Crystal	System	Theory	Remark	Stable charge with the Fermi level at the VBM of In0.5Ga0.5As [e]	Stable charge with the Fermi level at the CBM of In0.5Ga0.5As [e]
an O vacancy with added H near the interface of Al2O3 on As-terminated In0.5Ga0.5As(001)	1.8 Å into the amorphous Al2O3 from interface 1, the upper As-terminated (001) face of In0.5Ga0.5As against Al2O3	TASK	one site in one model; shallow levels aren't counted	1	-1